Simulation summary

formula; symmetry; system; method; remark; result
intermetallic HfRu; -; (110) slab, ≈9 Å thick, Hf → Zr substitution at the outermost Hf sites; LDA; -; calculated band-gap energy 0.0 eV
rock-salt yttrium monoselenide; -; (001)-oriented surface, 11.4 Å thick film; PBE; -; WF 3.0 eV
ordered WS1.5Se0.5; Pmm2; neutral S(Se), 24 atoms per supercell; HSE06; doubtful: the step to a band edge, which was taken from another method's bands, may not hold here; "calculated largest spacing between adjacent energy levels near the Fermi level 1.481 eV; calculated HOMO-LUMO gap 1.481 eV"
intermetallic Fe2PtNi; Pmmm; -; PBE; -; "unit cell dimension a 2.654 Å; lattice parameter b 3.668 Å; unit-cell parameter c 5.229 Å; ρ 11.92 g/cc; mean distance to the closest neighbouring atom 2.522 Å; shortest nearest-neighbor distance 2.449 Å"